compound	space group	method	remark	mixing energy relative to BaSrTiS4 and BaSrTiSe4 in the P21/m structure [meV per atom]
BaSrTiSeS3	P2_1	LDA	doubtful: it includes the strain energy of another functional's geometry	12.96